First-principles data

DFT-r2SCAN gives ordered In0.5Al0.5S (No. 2) a formation enthalpy of -0.98 eV/atom. PBEsol+D3 gives ordered InP0.75As0.25 (No. 156) a formation enthalpy of -0.18 eV/atom. DFT-PBEsol gives Au4CuSi (Cmmm) a formation enthalpy of -0.01 eV/atom. DFT-PBEsol gives BaVPO6 (P312) a formation enthalpy of -2.50 eV/atom. OFR2 gives Sr2Ca (I4/mmm) a formation enthalpy of 0.01 eV/atom. DFT-PBEsol gives Sc2Y (I4/mmm) a formation enthalpy of 0.06 eV/atom. DFT-PBEsol gives GaAlNAs (No. 17) a formation enthalpy of -0.36 eV/atom. optB88-vdW predicts that WTlOBr4 (No. 12) (remark: doubtful: it includes the strain energy of another functional's geometry) has a formation enthalpy of -1.22 eV/atom.